Simulation summary

DFT-r2SCAN run on epsilon1-Cu3Ge in Pmmn finished: volume = 12.3 Å³ per atom
DFT-r2SCAN run on HgInPSe in Pmn21, No. 31 finished: volume = 27.3 Å³ per atom
DFT-r2SCAN run on Fe2Co3 in I4/mmm finished: volume = 11.3 Å³ per atom
r²SCANh run on Mg16GeC7 in Fm-3m finished: volume = 14.2 Å³ per atom
r²SCAN+rVV10 run on Ag2CdGeTe2Se2 in C2, No. 5 finished: volume = 28.6 Å³ per atom
r²SCAN+rVV10 run on BaPtSb in P-6m2 finished: volume = 29.3 Å³ per atom
DFT-r2SCAN run on Ti6Mn5Al in Immm, No. 71 finished: volume = 14.6 Å³ per atom
r²SCAN0 run on Ba16Zr7WO32 in P4/mmm, No. 123 finished: volume = 16.6 Å³ per atom